Simulation summary

amorphous AlN with one added Ge atom, Fermi level in the centre of the gap by r²SCAN+rVV10 on r²SCAN geometries (remark: not checked against measurements; a learned potential made the glass; no lower charge was tried) => preferred charge state 0.00 e
extra W atom in borosilicate glass with four B to 15 Si, Fermi level in the centre of the gap by DD-PBE0 on r²SCAN geometries (remark: not checked against measurements; the glass is a bond-switching model; no lower charge was tried) => preferred charge state 2 e